First-principles data

Mg2SiO4 (space group Fd-3m), neutral Si vacancy by r2SCAN => change of the net moment by a vacancy 0.00 μB
CdI2-type GeI2 (space group P-3m1) by r2SCAN+D4 => formation energy -0.31 eV per atom [experiment: formation enthalpy -92 kJ/mol, or -0.318 eV/atom (298 K)]
intermetallic YAgSn₂ (space group P4/mmm) by r2SCAN => density 7.68 g/cm³, energy above competing phases 65 meV/atom, cohesive energy 3.81 eV/atom, states at Fermi level 0.41 per eV per atom
CaDy2ThS6 (space group P21/m), (101) surface by r2SCAN (remark: 4f levels left out) => ionization potential 6.06 eV
K₂La₂Ti₃O₁₀ (potassium lanthanum titanium oxide) (space group I4/mmm) by HSE06 => theoretical least direct gap 3.76 eV
Zn-doped (10^15.7 cm⁻³) CuGaSe₂ alloyed with 50% CuInSe₂ and grown at 550 °C with an anion share of 1 and a Cu share of 1 by our DFT code (r2SCAN) => supersaturation -0.970 eV
Sr2Pd6Sb (space group C2/m), (001) surface, another cut by r2SCAN => surface energy 0.99 J/m²
AlCaGeH (space group R-3m) by r2SCAN+rVV10 => density 3.14 g/cm³, energy above competing phases 40 meV/atom, cohesive energy 3.61 eV/atom
Pd3H4 (space group Fm-3m), (100) surface by r2SCAN+rVV10 => surface energy 1.04 J/m²
Rh5AuAl4 (space group P4/mmm) by r2SCAN => formation energy -0.93 eV per atom
B(C(F)(C(F)(F)F)C(F)(F)F)2Cl, 100 °C by PySCF (B3LYP, small basis) => saddle energy on oxide 0.37 eV, reaction energy on oxide -0.61 eV
matlockite-type lead bromofluoride, (001) surface plane by r2SCAN+rVV10 => ionization potential 7.44 eV
HfNI (space group R-3m) by rev-vdW-DF2 => volume 20.6 Å³ per atom
MgIn₂Se₄ (magnesium indium selenide) (space group Imma) by HSE06+D3 => formation energy -0.88 eV per atom
wurtzite zinc telluride by r2SCAN+D4 => density 5.68 g/cm³, energy above competing phases 6 meV/atom [experiment: ZnTe (F-43m): density 5.636 g/cm³ (300 K)]
AgTi₂NbS₆ (silver titanium niobium sulfide) (space group R-3), (2-1-16) surface plane by r2SCAN+rVV10 => surface energy 0.48 J/m²